| formula | space group | system | functional | remark | result | measured |
|---|---|---|---|---|---|---|
| IrSb2 | Fm-3m | - | HSE06 | - | electronic density of states near the Fermi level (within about 0.2 eV) 0.402 states/eV per atom; average Fermi velocity 8.060 10⁵ m/s | - |
| GaAl2N2Sb | No. 119 | constrained to the GaAl2N2As lattice | HSE06 | - | electronic density of states near the Fermi level (within about 0.2 eV) 0.195 states/eV per atom | - |
| L12 Ni3Fe | - | - | r2SCAN+SOC | - | electronic density of states near the Fermi level (within about 0.2 eV) 0.581 states/eV per atom; largest local spin magnetic moment μ_spin 3.170 Bohr magnetons; maximum absolute site-resolved orbital moment m_orb 0.047 Bohr magnetons | ordered moment 3.1 μB (single crystal, for Fe, 300 K, atomically ordered, neutron scattering) |
| Rh3Zn | Pm-3m | - | r2SCAN | - | electronic density of states near the Fermi level (within about 0.2 eV) 1.085 states/eV per atom; average Fermi velocity 3.467 10⁵ m/s; ħω_p (directional average) 6.077 eV; orientation-averaged ρλ product 6.337 10⁻¹⁶ Ω m² | - |
| AuInTe4 | No. 12 | ε_biax = +3% in the (001) plane | LDA | - | electronic density of states near the Fermi level (within about 0.2 eV) 0.579 states/eV per atom | - |
| VNi6Bi | No. 123 | -3% biaxial strain parallel to (001), zero out-of-plane strain | PBEsol | doubtful: the average over energy may be far from the value at the Fermi level itself, and can even change the other way | electronic density of states near the Fermi level (within about 0.2 eV) 0.759 states/eV per atom | - |
| BaTiP2 | No. 166 | - | r2SCAN+SOC | - | electronic density of states near the Fermi level (within about 0.2 eV) 0.219 states/eV per atom; average Fermi velocity 4.894 10⁵ m/s | - |
| Ni2Cu3Al3 | P-62m | - | HSE06 | - | electronic density of states near the Fermi level (within about 0.2 eV) 0.227 states/eV per atom | - |
| Ta2SiB | P63/mmc | on the lattice of Ta2GaB | r2SCAN | - | electronic density of states near the Fermi level (within about 0.2 eV) 0.320 states/eV per atom | - |
| SrCa2Zn2Ga2 | No. 166 | - | r2SCAN+SOC | - | electronic density of states near the Fermi level (within about 0.2 eV) 0.347 states/eV per atom | - |
| YTaGa | No. 129 | - | PBEsol | - | electronic density of states near the Fermi level (within about 0.2 eV) 0.755 states/eV per atom; Hill shear modulus 41.51 GPa; Hill-averaged Young's modulus 108.7 GPa; c11 136.9 GPa; c12 115.3 GPa; c13 51.91 GPa | - |
| TiAg2 | No. 65 | constrained to the TiRu2 lattice | PBEsol | - | electronic density of states near the Fermi level (within about 0.2 eV) 0.861 states/eV per atom; spin polarization near E_F 18.54 %; largest local spin magnetic moment μ_spin 0.932 Bohr magnetons; ħω_p (directional average) 4.456 eV; orientation-averaged ρλ product 9.848 10⁻¹⁶ Ω m² | - |